DFT results

r2SCAN gives the (110) facet of CrMo$_2$ (I4/mmm) (thickness t = 10.9 Å) (remark: doubtful: it includes the strain energy of another functional's geometry) a specific surface energy of 2.99 J/m^2.